Calculated properties

| compound | symmetry | case | method | electron affinity [eV] |
|---|---|---|---|---|
| Cu2Se3Si | No. 36 | (010) surface, Cu2Se3Si termination above Cu2Se3Si, from the bulk band edges | DFT-r2SCAN | 4.2 |
| NiO6PtSr3 | No. 167 | (10-11) surface, O termination above SrNi, from the bulk band edges | DFT-HSE06 | 0.8 |
| AgCr4InSe8 | No. 216 | (110) surface, half a plane of Se termination above Cr, from the bulk band edges | DFT-HSE06 | 4.9 |
| CrCsO7P2 | No. 14 | (110) surface, O termination above CsO and Cs, from the bulk band edges | r²SCAN+U | 2.6 |